Computed values

osmium disilicide (C2/m), r2SCAN-relaxed structure, b < c < a
functional: LAK + Boltzmann transport with a constant mean free path
remark: the same calculation in r2SCAN missed its lab check; its Fermi surface is small, so slight doping could change this greatly; it has a gap, or nearly one, in some functional, so may be no metal; a component's sign depends on the scattering that is assumed; so anisotropic that a polycrystal's value can lie far from the mean
295 K ordinary Hall coeff. (low field, avg. over directions, − for electrons, + for holes): -8.56 ×10⁻¹⁰ m³/C

gas-phase dissociation BHMeCl⁻ → BMeCl⁻ + H
functional: ωB97M-V//ωB97X-D3(BJ)
remark: not checked against measurements; the ion is at best metastable
ΔE of dissociation at 0 K: 3.49 eV

reduced-density amorphous InGaZnO4 (ρ = 5.53 g cm⁻³), O atom (bonded to 3 In and 1 Zn at 2.04 to 2.55 Å), quenched sample no. 8, free of defects
functional: HSE06 on r2SCAN geometries
remark: such values missed their lab check; a learned potential made the glass
¹⁷O C_Q: 2.80 MHz

cluster of 4 Cu atoms on the 2×1-reconstructed Si(100) surface with one Cl adsorbed on each dimer atom
functional: r2SCAN+rVV10
remark: this method missed its lab check; reactions weren't searched for, so a lower one may exist
ΔE (surface-bond-breaking vs lowest-energy intact configuration): -2.30 eV

gas-phase reaction Al(NEt2)3 → Al(NEt2)2 + NEt2
functional: PBE0-D3(BJ)
R(Al-N_LG) in the reactant, LG = leaving group: 1.788 Å
Σ(Wiberg-Mayer bond orders) to the leaving ligand: 0.86
reciprocal of the compliance constant of the bond that breaks: 352 N/m
total Bader charge of the departing ligand in the reactant complex: -0.81 e
unrelaxed electronic dissociation energy: 387 kJ mol⁻¹

wurtzite zinc oxide (P63mc), Ag_Zn center, total magnetic moment 1 μB for q = 0 and 0 μB for q = -1
functional: DFT-HSE06
remark: such values missed their lab check
FWHM at 0 K of the luminescence from electron capture by a centre of charge 0: 0.46 eV

germanium (P63/mmc), substitutional As on the Ge site at the I3 (T2) (0001) stacking fault, +1 charge state, referenced to the corresponding site in the bulk
functional: r2SCAN (VASP)
remark: not checked against measurements
segregation energy in a hexagonally stacked layer 1.2 Å from the fault centre: -0.003 eV
segregation energy in a cubic-stacked layer 2.1 Å from the fault centre: 0.016 eV
segregation energy in a cubic-stacked layer 4.5 Å from the fault centre: 0.016 eV
segregation energy in a hexagonally stacked layer 5.3 Å from the fault centre: 0.004 eV
segregation energy in a hexagonally stacked layer 11.1 Å from the fault centre: 0.002 eV

an adlayer of NO on Al/Ni-terminated NiAl(110), 0.94 nm² cell
functional: optB88-vdW//rev-vdW-DF2
remark: not checked against measurements; at best metastable in rev-vdW-DF2
coverage-averaged adsorption energy at 12.8/nm², per adsorbate, negative when stable: -1.52 eV

titanium aluminide (P4/mmm), site-exchange disorder, chemical long-range order 0.90 on a scale from 0 for random to 1 for ordered, stationary atoms, mean over directions
functional: r2SCAN + Kubo-Greenwood on PBEsol geometries
remark: not checked against measurements
residual electrical resistivity: 80.1 micro-ohm cm

bare W(110), 1,3-dimethylimidazol-2-ylidene adsorbed, 1.13 nm² cell, gas at 10 Pa
functional: transition-state theory on r2SCAN+rVV10
log₁₀ of the equilibrium fractional surface coverage of the undissociated molecule at 250 °C, reactions excluded: 0.0

3L H-MoTe2 (AbA CaC AbA), stacking listed bottom to top, anions in uppercase
functional: r2SCAN+rVV10
interlayer distance between the facing atomic planes of layers 1 and 2 from the bottom: 3.568 Å
interlayer distance between the facing atomic planes of layers 2 and 3 from the bottom: 3.568 Å

non-crystalline In–Ga–Zn oxide with [In]:[Ga]:[Zn] = 1:3:2, O atom (neighbours Ga at 1.85 Å (which has 4 O), Ga at 1.99 Å (4 O), Zn at 1.99 Å (4 O), In at 2.37 Å (5 O); 2.45 Å from the defect) at an O vacancy (charge 0; the missing O was bonded to 2 In and 1 Ga; nearest metals In at 1.6 Å, Ga at 1.9 Å, In at 2.0 Å, Ga at 3.2 Å and Ga at 3.2 Å)
functional: HSE06 on r2SCAN geometries
remark: such values missed their lab check; a learned potential made the glass
¹⁷O C_Q: -2.87 MHz
EFG tensor asymmetry: 0.83

OH-terminated α-cristobalite SiO2(101) with 4.9 single Si-OH groups per nm², band of the bend of OH bonded to Si (mixed with the motion of the slab's own bonds; Si-O stretch of OH bonded to Si; 4 modes per cell) at the reacting site before the step O-H* + HfCp(NMe2)3 → O-Hf(C5H5)(NMe2)2* + HNMe2, 1.6 nm² surface cell
functional: DFT-PBEsol
remark: not checked against measurements
absolute IR intensity A per cell (E-field perpendicular to the surface): 37 km/mol

gaseous SiH(OMe)3
functional: PBE0-D3(BJ)
Si-H bond length (central atom to ligand): 1.477 Å
d_min(Si-O), central atom to ligand: 1.624 Å
maximum centre–ligand Si–O bond distance: 1.636 Å
intrinsic atomic orbital charge on the central Si: 1.57 e
central-atom Si charge from Bader charge analysis: 3.15 e

hexafluoroacetylacetone (enol) adsorbed on bare rutile TiO2(110), coverage 0.87 × 10¹⁴ cm⁻², molecular state
functional: HSE06-D3//r2SCAN+rVV10
remark: not checked against measurements; depends on the slab's thickness; at best metastable, as a reacted form is lower in r2SCAN+rVV10
adsorption energy (negative if bound): -1.75 eV

free-standing (001) slab of polar orthorhombic (Pca21) ZrO2 with 6 cation layers, polar axis c, 1×2 cell, with 2 × (OH⁻ added on the positive face and H⁺ added on the negative face), doped with 2 N for O and 1 O vacancy per 53 Å² cell, dopants in the outermost cation layer at the polarization's negative face
functional: r2SCAN on r2SCAN+rVV10 geometries
remark: not checked against measurements
reaction energy for N doping by NH3 with H2O given off: 1.962 eV per N

co-substituted orthorhombic HfO2 (space group Pbcn, No. 60) with 6.25% Sc occupancy of the cation sites and 3.12% F occupancy of the anion sites, 0 GPa, Hf30Sc2O62F2 quasirandom supercell, single configuration
functional: DFT-r2SCAN
remark: not checked against measurements
smallest pseudocubic lattice constant: 4.904 Å
intermediate pseudocubic lattice parameter: 5.226 Å
largest pseudocubic lattice parameter: 5.739 Å

O interstitial in amorphous In-Ga-Zn-O (In:Ga:Zn = 4:2:3), at a site where it rests at charge 0 as a peroxide ion, with O bonded to Ga at 1.89 Å, Zn at 2.09 Å, and O bonded to Ga at 2.05 Å, Zn at 2.25 Å, In at 2.40 Å, Fermi level at the conduction band minimum, against ½O2
functional: DFT-r2SCAN
remark: a learned potential made the glass; not checked against measurements, and a related check on crystals missed; a single hole may be bound too weakly; one site in one model
defect formation energy E^f[X^q] for q = -1: 0.71 eV

reactant complex of the gas-phase oxidative addition Ru(dmbd)(CO)2 + H2O → RuH(dmbd)(OH)(CO)2, singlet; dmbd: 2,3-dimethylbutadiene
functional: ωB97M-V//ωB97X-D3(BJ)
remark: not checked against measurements
enthalpy minus the summed enthalpies of the isolated reactants, all at 298 K: -57.5 kJ mol⁻¹

polar Pca2₁ phase of ZrO2 with 3.12 cat.% Sr and compensating vacancies on 1.56% of O sites, (001) layer under equibiaxial strain of -1%, one Zr31SrO63 special quasi-random cell, domain-wall-free polarization reversal through the tetragonal phase
functional: DFT-PBEsol
remark: the same calculation in r2SCAN+rVV10 missed its lab check; real films switch at far lower fields
intrinsic coercive field from the maximum slope of the switching path, forward: 8.1 MV/cm
ideal coercive field from the steepest point of the switching energy profile, backward: 4.4 MV/cm

MgO (Fm-3m), interstitial Mn, in the growth that favours it most, with chemical potentials relative to the elements of 0 eV for Mn
functional: r2SCAN with HSE06 band edges
remark: a lower state may be missing; the guest may have taken a host atom's site; an unsure finite-size correction; not checked against measurements
defect formation energy of the +4 charge state for EF at the valence band edge: -1.13 eV

SiHBr* → SiH* + Br* on the Si-terminated tetragonal MoSi2(112) surface
functional: optB88-vdW//rev-vdW-DF2
remark: the same calculation in rev-vdW-DF2 missed its lab check
energy barrier for the surface reaction from the adsorbed initial state: 0.16 eV

TS2 (Y(OH)2(H2O)-OY(OH)2(H2O) + H3PO4, Y–O cleavage, Y2O3 cluster model, aq.), 3 further explicit waters, etchant at 1 mol/L, a path on which the metal first binds the new group; at this point: H transfer
functional: ωB97M-V/SMD//B3LYP-D4
bond order (Wiberg) of the Y–O linkage to the departing fragment: 0.47
IAO charge on the central Y atom: 1.41 e
q_IAO(leaving O): -0.82 e

N dangling bond bonded to two Al and one Ga, close to the interface of SiO2 on polar Al0.25Ga0.75N faces, 0.8 Å into the Al0.25Ga0.75N from interface 2, the N face, (000-1), of Al0.25Ga0.75N against SiO2, total charge 0, reaction: N• + H2 → N-H + H
functional: DFT-r2SCAN
remark: one path at one site in one model; only H's modes are counted; not checked against measurements
ΔZPE of the forward barrier for H: -0.063 eV
forward-barrier shift from zero-point motion with deuterium: -0.044 eV
ZPE(transition state) − ZPE(final state) for hydrogen: -0.045 eV
ZPE(transition state) − ZPE(final state) for deuterium: -0.032 eV
ZPE(final state) − ZPE(initial state), H isotope: -0.018 eV
ZPE(final state) − ZPE(initial state), D isotope: -0.013 eV